Calculated properties

Pu2O3 (space group P-3m1), +1.2% uniaxial strain parallel to [11-20] by hybrid DFT (HSE06) (remark: doubtful) -> computed energy band gap 1.6 eV
BiAcK2S4 (space group P2/m) by DFT (PBEsol) -> formation energy per atom -1.4 eV atom⁻¹
Zr2Y2Se7 (space group C2/m) by MACE-MPA-0 (machine-learned potential) (remark: without LO-TO splitting) -> top zone-centre optical mode 230 1/cm
LaSmRh4Si4 (space group Cmmm) by PBEsol+DMFT -> quasiparticle mass renormalisation 1.043
Bi2Ca4SrO2 (space group Pmm2) by LAK -> formation energy per atom -1.8 eV atom⁻¹
Al2AgCuTe4 (space group P1) by PET-MAD-S 1.6 (machine-learned potential) -> bulk modulus B_0 47 GPa
Al6Fe6Cu3Mn (space group C2), +0.5% (010) biaxial strain by DFT (PBEsol) -> a-axis length 4.951 Å, b-axis length 16.18 Å, lattice parameter c 4.951 Å, D_calc 6.618 g/cm^3, mean NN distance 2.418 Å, minimum first-shell coordination distance d_min of Cu 2.454 Å
AlTaNb2W4 (space group C2/m) by DFT (PBEsol) -> D(E) averaged from about 0.2 eV below to about 0.2 eV above E_F 0.531 states/eV per atom